| Formula | Symmetry | Case | Theory | Bader charge of the Co atom in charge state +3 [e] | Bader charge of the Co atom in charge state +2 [e] | Bader charge of the Co atom in charge state +1 [e] |
|---|---|---|---|---|---|---|
| rutile GeO$_{2}$ | P4$_{2}$/mnm, tetragonal | cobalt interstitial | r²SCAN | 1.42 | 1.14 | 0.90 |